Calculated properties

At the r2SCAN level, Si(110) covered by ZrIr3 shows an interface energy per unit area of -0.43 J/m^2.
According to r2SCAN, GaSb(001) covered by RhIn has an interface energy per unit area of 0.36 J/m^2.